[r2SCANh] RbLuO₂ [R3̄m]: net spin moment = 0.00 Bohr magnetons per atom
[DFT (PBEsol)] CaS·2H2O [P4mm], compare: mixture: band gap calculated with the PBEsol functional = 3.61 eV
[r2SCAN+U] BaNi₂TeO₆ [P3̄1m]: net spin moment = 0.00 Bohr magnetons per atom
[HSE06 hybrid DFT] RbAgCu₂I₄ [P2]: calculated smallest direct band-gap energy Eg,dir = 3.22 eV